Crystal, Space group, Theory, Remark, Result
Ir3Te2Se4, "Cm, #8", rSCAN, doubtful: it includes the strain energy of another functional's geometry, enthalpy of formation -0.38 eV atom⁻¹
HfAgGa2, "P4/mmm, #123", r2SCAN+rVV10, -, electronic density of states near the Fermi level (within about 0.4 eV) 0.325 states/eV per atom